Calculated properties

MACE-MPA-0 (machine-learned potential) predicts that RhFe2Mo (I4/mmm, no. 139) has a lowest zone-center optical phonon frequency (negative if imaginary) of 120.5 1/cm.
DFT (PBEsol) gives cubic double perovskite BiLuBa2O6 a formation energy from the elements of -2.51 eV/atom.
DFT (r2SCAN) predicts that InGa5Sb6 (R3) (-1% biaxial strain in the (0001) plane) has a calculated Eg^dir of 0.244 eV.
DFT (r2SCAN) gives AgNO3 (silver nitrate) (R-3c, no. 167) a lowest zone-center optical phonon frequency (negative if imaginary) of -44.49 1/cm.